DFT results

Compound; Space group; System; Theory; Result
Cu7Ga; Fm-3m, No. 225; -; DFT-r2SCAN; bulk elastic modulus 156 GPa
Ag2HgSiTeSe3; Cm, No. 8; (001) face; r2SCAN+rVV10; surface energy γ 0.36 J/m^2
Zn2GaBi5; Cm, No. 8; -; r2SCAN+rVV10; E_f 0.12 eV/atom
AgAuTe; C2/m, No. 12; -; r2SCAN+rVV10; "ρ 9.90 g cm⁻³; formation energy with respect to competing phases 21 meV per atom; E_coh per atom 3.22 eV/atom; DOS at EF 0.11 per eV per atom"